First-principles data

non-crystalline Al2O3 with 7.2 surface OH groups per square nanometer, reaction O-H* + MoOF4 → O-MoOF3* + HF at a full inhibitor layer of bis(dimethylamino)dimethylsilane (bound by SiMe2(NMe2)2 + H* → SiC4H12N* + C2H7N; 1.8 per nm²), less one molecule per cell,, cell footprint 1.11 nm², gas pressure set to 10 Pa by transition-state theory on HSE06-D3(BJ)//r2SCAN+rVV10 (remark: not checked against measurements; its electronic state is in doubt; one patch of a glass that a learned potential made; the slab has a lower form; with estimated vibrations) -> log10 of the reactive uptake coefficient at 400 °C 0.0
pristine RuAl (110) facet, Si atom (in CH3Si; bonded to C, and to 2 Ru and Al of the surface) of reacted SiMeCl3 (split into CH3Si (on Al and Ru) and 3 × Cl (on Al and Ru)), adsorbed at a surface density of 1.00 × 10¹⁴ per cm² by RPBE ΔSCF on r2SCAN+rVV10 geometries (remark: its lab check passed, but had no case like this; other products may be lower) -> binding energy of the Si 2p3/2 photoemission line (zero at the Fermi level, calibrated using one measured line) 99.47 eV
amorphous In-Hf oxide (In:Hf = 5:1) by HSE06 (remark: a learned potential made the glass; not checked against measurements) -> In contribution to the VBM 6 %, Hf contribution to the VBM 1 %, O contribution to the VBM 94 %
zinc-blende SiGe (F-43m), interstitial Ge, an ordered alloy, in its lowest form at each charge by r2SCAN (remark: the same atoms are lower as another defect; not checked against measurements) -> (2+/0) charge transition level above the VBM 0.30 eV, pressure coefficient of the energy separation from the VBM up to the (+2/0) level -7 meV/GPa, shift per unit pressure of the (+2/0) trap depth measured from the conduction band edge, EC − ET -11 meV/GPa
additional Cl atom in a-MoN, in one cell, at the highest saddle of the easiest endless path, with nearby atoms Mo 2.24, Mo 2.32, Mo 2.41, Mo 2.43, N 2.44, N 2.47, N 2.56 Å away, without zero-point energy by RPBE on rescaled r2SCAN geometries (remark: not checked against measurements; a site's energy may be too low, if the glass itself settled; a most stable site has a host atom moved to another place, and a lower one may have been missed; for H in metallic glasses such barriers are mostly above the measured ones; a learned potential made the glass) -> Ea,diff 4.12 eV
180°-twisted HfSe2 bilayer shifted halfway from AbC AcB to AbC BaC stacking, compressive normal stress of 4 GPa across the layers, letters run bottom to top, capital letters denote anions by rev-vdW-DF2 (remark: not checked against measurements; sensitive to the choice of valence shells) -> energy (enthalpy) with respect to AbC AcB stacking 37.09 meV per unit cell, interlayer distance between facing atomic planes 2.824 Å
the reaction AlH3Cl* + TiCl3* → TiHCl3* + AlH2Cl* on Al-terminated γ-TiAl(110) by harmonic transition-state theory on r2SCAN+rVV10//rev-vdW-DF2 (remark: the same calculation in rev-vdW-DF2 missed its lab check on barriers; a bond is so stretched that an adsorbate may be little more than its pieces; the slab's lower magnetic state isn't used) -> base-10 logarithm of the per-site reverse rate constant in s⁻¹ at 300 °C and unit coverages 10.2
Ag (Fm-3m), Au_Ag at the (111) intrinsic stacking fault by RPBE on rescaled r2SCAN geometries (VASP) (remark: not checked against measurements) -> segregation energy at the site closest to the fault plane (negative = bound) 0.003 eV, minimum segregation energy among sites near the fault, negative if attractive 0.000 eV
gaseous ZnO, name: zinc monoxide by ωB97M-V without VV10//ωB97X-D3(BJ) (remark: not checked against measurements; spin-contaminated) -> static electronic polarizability (αxx + αyy + αzz)/3 6.63 Å3
non-polar Pbcn phase of Hf0.5Zr0.5O2 with 6.25% of the cations replaced by C, unstressed, disorder represented by a single Hf15Zr15C2O64 quasirandom cell by HSE06 on r2SCAN+rVV10 geometries (remark: not checked against measurements) -> HOMO offset relative to the polar orthorhombic Pca2_1 phase, with levels aligned at the anions -0.06 eV, CBO with respect to the polar Pca21 phase, aligned at the anions 0.29 eV
the gas-phase reaction Cr(CO)5(PMe3) → Cr(CO)4(PMe3) + CO by a collision-limit estimate on r2SCAN-D4//PBE0-D3(BJ) (remark: not checked against measurements) -> log10(k∞,max/s⁻¹) at 200 °C -3.7, log10(k∞,max/s⁻¹) at 300 °C 0.1, log10(k∞,max/s⁻¹) at 400 °C 2.7
amorphous indium-zinc oxide (1:1 In:Zn), O atom (bonded to 3 In and 1 Zn at 1.94 to 2.21 Å), pristine structure from quench run 4 by r2SCAN with semicore states (remark: such values missed their lab check; a learned potential made the glass) -> ¹⁷O quadrupolar coupling constant C_Q -2.37 MHz
Co_Mo point defect in suspended monolayer 2H-MoTe2 by HSE06 (remark: such sites, shapes and spins missed their lab check) -> nearest-neighbor Co–Te distance in charge state -2 2.58 Å, Bader charge on Co (q = -2) 0.32 e
GaAs (F-43m), Y on Ga's site at the coherent twin boundary on (111), a rotation twin, charge 0, relative to its site in the bulk by r2SCAN (VASP) (remark: not checked against measurements) -> relative energy of the site in a hexagonally stacked layer 1.2 Å from the fault centre towards the anion-terminated face -0.078 eV, site energy at 2.0 Å from the fault center toward the cation face (cubic stacking) -0.123 eV, segregation energy E_seg (negative if favorable) in locally cubic stacking, 4.5 Å from the fault center on the anion-face side 0.000 eV, site energy at 5.3 Å from the fault center toward the cation face (cubic stacking) 0.000 eV
gaseous ReOF3, name: trifluorooxorhenium by ωB97M-V//ωB97X-D3(BJ) (remark: not checked against measurements) -> IE_v 10.52 eV, IP_ad 9.75 eV, vertical EA 2.12 eV, EA_ad 3.03 eV
gas-phase reaction dmbd → CH3C(CH2)CCH2 + CH3, dmbd: 2,3-dimethylbutadiene by optB88-vdW//PBE0-D3(BJ) -> 298 K enthalpy of reaction 359.1 kJ/mol
bare Ru(0001), reaction C2H3O2* + H2 → AcOH + H* at a full inhibitor layer of acetic acid (bound by AcOH → C2H3O2* + ½ H2; 7.6 per nm²), 1.57 nm² cell by RPBE//r2SCAN+rVV10 (remark: r2SCAN+rVV10 missed its lab check on layers' densities and losses) -> TS energy relative to separated reactants 1.73 eV, energy change of reaction from isolated reactants to adsorbed products 1.10 eV, energy of the separated products relative to the separated reactants -0.22 eV, reaction energy from the separated reactants to the separated products, with the surface annealed -0.73 eV, energy cost of desorbing the volatile by-product -1.32 eV
borophosphosilicate glass (Si28B6P4O75, B:P:Si = 3:2:14), reaction B-O + HF → B-F + H-O of one molecule with one B-O bond, for cleavage of one typical 1.35 Å bond between the B under attack (bound to 3 O) and the departing O (bound to 1 B and 1 Si, bond angle 142°) by PBE0-D3(BJ) on r2SCAN+rVV10 geometries (remark: not checked against measurements; the glass is a bond-switching model) -> pre-reactive complex energy relative to the separated reactants (free molecule and empty glass) -0.36 eV
gas-phase DI channel e⁻ + CO2 → 2e⁻ + CO⁺ + O by PBE0-D3(BJ)//ωB97X-D3(BJ) (remark: not checked against measurements) -> Eth (thermochemical, 0 K) 19.69 eV
monoclinic HfO2 (P21/c), La on Hf's site next to a vacancy of O, on the O site with 3 Hf neighbours at a mean 2.08 Å, net spin 0 μB at charge -1 and 1 μB at charge -2 by HSE06 (remark: the host also self-traps holes; such values missed their lab check) -> spectral width of the emission at T = 0 K (h⁺ capture, initial q = -2) 0.48 eV
reaction CH2CCHC(CH2)O* + O* → CH2C(O)CHCCH* + OH* on the Mo(110) surface by harmonic transition-state theory on r2SCAN+rVV10//rev-vdW-DF2 (remark: the same calculation in rev-vdW-DF2 missed its lab check on barriers) -> base-10 logarithm of the per-site reverse rate constant in s⁻¹ at 300 °C and unit coverages 6.6
aqueous-phase oxidation by the HO2⁻ anion of the Si-Si bond in SiF2-Si on a silicon (100) surface modeled by an edge of a ten-atom silicon cage with H termination, explicit solvation by 3 extra waters, 1 molar etchant, oxidation in more than one elementary step by ωB97M-V/SMD//B3LYP-D4 (remark: this method missed its lab check; no saddle was found, so a constrained structure stands in for it) -> free energy of the Si–O bond-forming transition state TS1 relative to the isolated reactants at 25 °C 25.8 kJ/mol
2H-MoSe2 (P63/mmc), Ni interstitial defect by DD-RSH-CAM (remark: a lower state may be missing; less sure for a partly filled d or f shell; this method missed its lab check) -> (2+/+) charge transition level above the VBM 0.85 eV, (2+/+) charge transition level below the CBM 0.53 eV, (+/0) charge transition level above the VBM 1.12 eV, (+/0) charge transition level below the CBM 0.26 eV
ZrO2:(Gd,Nb) in the polar Pca2₁ phase, on 12.5% and 12.5% of cation sites respectively, no applied stress, Zr24Gd4Nb4O64 quasirandom supercell (one configuration), homogeneous reversal via polar-spacer layer interchange by PBEsol (remark: the same calculation in r2SCAN+rVV10 missed its lab check; real films switch at far lower fields) -> forward-switching intrinsic Ec, from the steepest gradient of the energy–polarization path 6.0 MV/cm, intrinsic Ec from the steepest slope of the path (backward) 8.3 MV/cm